Calculated properties

Crystal	Symmetry	expt.	Method	Result
cadmium cyanamide	#122	-	r2SCAN+rVV10	density 3.94 g/cm³; energy above competing phases 84 meV/atom; cohesive energy 4.62 eV/atom
In2Se5	#12	-	r2SCAN+rVV10	density 5.44 g/cm³; energy above competing phases 55 meV/atom; cohesive energy 3.11 eV/atom
Bi2Sn3Se6	#166	Bi2Sn3Se6 (cubic, Fm-3m): density 6.5578 g/cm³ (calculated from X-ray cell)	r2SCAN+rVV10	density 6.76 g/cm³; energy above competing phases 22 meV/atom; cohesive energy 3.32 eV/atom
Ba2CaAs2	#63	-	r2SCAN+rVV10	density 4.39 g/cm³; energy above competing phases 33 meV/atom; cohesive energy 3.91 eV/atom
CdAlBiTe	#31	-	r2SCAN+rVV10	density 5.98 g/cm³; energy above competing phases 10 meV/atom; cohesive energy 2.77 eV/atom
Pd3Se8	#148	-	r2SCAN+rVV10	density 6.81 g/cm³; energy above competing phases 19 meV/atom; cohesive energy 3.42 eV/atom; states at Fermi level 0.61 per eV per atom
LaNiAsH	#129	-	r²SCAN	density 7.01 g/cm³; energy above competing phases 68 meV/atom; cohesive energy 4.39 eV/atom; states at Fermi level 0.65 per eV per atom
Cs16Ag8YSc7Br48	#225	-	HSEsol	density 4.60 g/cm³; energy above competing phases 4 meV/atom